{"formula": "Cs2InBiBrCl5", "sg": "I4mm", "case": "-2.25% uniaxial strain along [001], other dimensions held", "xc": "DFT-PBE", "hole effective mass (harmonic mean over directions) [m₀]": 0.152, "energy relative to the unstrained structure [meV per atom]": 2.105, "uniaxial normal stress (compression negative) [GPa]": -0.722}
{"formula": "Ga6AlP2As5", "sg": "R3m", "case": "-1% uniaxial strain along [0001]", "xc": "DFT-r2SCAN", "hole effective mass (harmonic mean over directions) [m₀]": 0.184, "energy relative to the unstrained structure [meV per atom]": 1.098, "uniaxial normal stress (compression negative) [GPa]": -1.515}
{"formula": "cubic KBH4", "sg": "F-43m", "case": "-2% uniaxial strain along [110]", "xc": "WC", "hole effective mass (harmonic mean over directions) [m₀]": 1.426, "energy relative to the unstrained structure [meV per atom]": 0.534, "uniaxial normal stress (compression negative) [GPa]": -0.476}
{"formula": "LaGaO3", "sg": "Imma", "case": "-0.75% uniaxial strain along [001]", "xc": "PBE+D3", "hole effective mass (harmonic mean over directions) [m₀]": 1.464, "energy relative to the unstrained structure [meV per atom]": 0.539, "uniaxial normal stress (compression negative) [GPa]": -1.893}
{"formula": "rhombohedral GaAlP2", "sg": "R3m, No. 160", "xc": "DFT-r2SCAN", "hole effective mass (harmonic mean over directions) [m₀]": 0.285}
{"formula": "GeSi4", "sg": "R3m", "case": "+2.25% shear strain between [11-20] and [1-100]", "xc": "DFT-PBEsol", "remark": "doubtful: the gap is so narrow that the bands may be inverted", "hole effective mass (harmonic mean over directions) [m₀]": 0.190}
{"formula": "orthorhombic TiGeO4", "sg": "Pmn21, No. 31", "xc": "DFT-PBEsol", "hole effective mass (harmonic mean over directions) [m₀]": 1.661}
{"formula": "orthorhombic TiSiO4", "sg": "Cmmm, No. 65", "xc": "DFT-PBE", "hole effective mass (harmonic mean over directions) [m₀]": 1.880, "isotropic shear modulus μ (Hill approximation) [GPa]": 144.5, "polycrystalline Young's modulus (Hill) [GPa]": 360.0, "isotropic Poisson ratio (VRH)": 0.245, "longitudinal sound speed in the polycrystalline material [km s⁻¹]": 10.18}